r2SCAN on r2SCAN+rVV10 geometries predicts that an unsupported 12-cation-layer slab model of the (10-10) surface of α-Al2O3 (corundum, R-3c) (Miller indices referred to a 4.8 × 4.8 × 13.0 Å cell, 9 H2O adsorbed per 62 Å² surface cell on each side) (remark: not checked against measurements) has a formation energy from bulk corundum (α, R-3c) and free H2O molecules at 0 K of -124.2 meV per cation.